Q: What does ωB97X-D3(BJ) give for gaseous TaMeCl⁻ (triplet, anion of: chloro(methyl)tantalum) (remark: a ground state's spin is unsure)?
A: The charge on the Ta atom from Hirshfeld population analysis (HPA) is -0.23 e, the methyl ligand Hirshfeld charge q(Me) is -0.39 e, the charge on the Cl atom from Hirshfeld population analysis (HPA) is -0.38 e, the Hirshfeld ρs(Ta) is 1.95, the spin population on the CH₃ ligand from Hirshfeld analysis is 0.03 and the Hirshfeld ρs(Cl) is 0.02.

Task: estimate the PBEsol result for the band of the antisymmetric N-C stretch of CH3 bonded to N (mixed with the skeletal bend at Hf bonded to three N and three Ru; one mode per cell) at the reacting site after the step Hf(NMe2)4 → Hf(NMe2)3* + NMe2* on pristine Ru(0001) slab (1.0 nm² cell) (remark: not checked against measurements; the product may have lower forms).
Answer: infrared band strength per cell for out-of-plane polarisation 5.8 km/mol

Q: What does HSE06 give for Ru_Si in zinc-blende GeSi (an ordered alloy, in its lowest form at each charge) (remark: the same atoms are lower as another defect; not checked against measurements)?
A: The lowest principal value of the elastic dipole tensor for q = -1, EF = E_VBM (positive = expansive) is -3.0 eV, the median eigenvalue of Pij for q = -1 and EF = Ev (positive = lattice expansion) is -2.4 eV and the highest principal component of the elastic dipole tensor, P_max (charge state -1, Fermi level at the valence band maximum, positive for expansion of the host) is 5.0 eV.

Task: estimate the r²SCAN on r²SCAN+rVV10 geometries result for a surface Hf atom (bonded to 6 O and H; 1.6 Å below the adsorbate-free surface's top heavy atom) beside reacted SiH3Cl (split into SiH3 (on Hf and O) and Cl (on Hf)) on hydroxylated monoclinic HfO2(-111) surface (2.3 terminal OH/nm², 2.3 bridging OH/nm²) (coverage 0.76 per nm²) (remark: other products may be lower).
Answer: ground-state QTAIM charge of Hf 2.62 e and Bader charge on Hf in the core-hole state, including the charge of the hole 2.73 e

Q: What does ωB97X-V give for the transition state of the gas-phase reaction MoOF4 + HOSiH2OSiH2OH → Mo(OSiH2OSiH2OH)(OH)F4 (singlet path; second reactant: a molecular model of a pair of neighbouring silanols; surface modeled: silica)?
A: The distance between the H and O atoms of the bond being broken is 1.31 Å, the Mayer bond order of the breaking H–O bond is 0.31, the Mo···O separation in the nascent bond is 2.04 Å, the Mayer bond order of the forming Mo-O bond is 0.69, the H···O separation in the nascent bond is 1.14 Å and the Mayer bond order of the forming H-O bond is 0.57.

Q: What does HSE06 on r²SCAN geometries give for InP (F-43m) with Cd on 3.12% of the In sites (6.1×10²⁰ cm⁻³) (periodic array of neutral dopants, at the undoped r2SCAN+rVV10 lattice, no spin-orbit coupling) (remark: not checked against measurements)?
A: The EV − EF (undoped host with the same number of holes in jellium) is 0.185 eV.

Q: What does r²SCAN+rVV10 give for a parallel H-MoTe2 bilayer switching from AbA BcB to AbA CaC stacking by interlayer sliding (under a vertical pressure of 0.5 GPa, sites lettered from the bottom, anions in capitals) (remark: this method missed its lab check)?
A: The shear soliton width (Frenkel-Kontorova model) is 3.29 nm.

Q: What does PBE0-D3(BJ)//ωB97X-D3(BJ) give for gaseous NbMe3⁻ (quartet, anion of: trimethylniobium) (remark: the doublet is spin-contaminated, so the true gap may differ much)?
A: The ΔEel(quartet → doublet) is 0.41 eV.